{"compound": "ordered MgSe0.5Te0.5(11-20) surface", "space_group": "R3m, No. 160", "system": "film thickness 10.9 Å", "method": "GGA-PBEsol", "surface energy [J/m²]": 0.39}